## otherwise hydrogen-covered silicon (001)-(2×1) surface with SB steps in the rebonded configuration, reaction SiH2I2(g) → SiH2I* + I* (dissociative adsorption) at two neighbouring rebonded atoms at a step's foot (bare Si and bare Si), 4.73 nm² surface cell
r2SCAN+rVV10 results
remark: not checked against measurements
E_ads of the unreacted molecule (negative = bound): -0.60 eV
ΔE_rxn from the separated reactants to the product: -2.84 eV

## α-cristobalite SiO2(101) with 4.9 single silanols per nm², etch step (*O)3Si(OH) + SF4(g) → (*O)3SiF + SF3(OH)(g) (SF4 replacing OH), 1.63 nm² cell
r2SCAN+rVV10 results
remark: not checked against measurements
adsorption energy E_ads prior to reaction, with negative values for exothermic adsorption: -0.50 eV
energy of reaction between the separated reactants and the separated products: -0.51 eV
ΔE (separated reactants → separated products, best site): -0.61 eV
reaction energy from the separated reactants to the adsorbed products, before desorption: -0.51 eV
desorption energy of the volatile product: 0.00 eV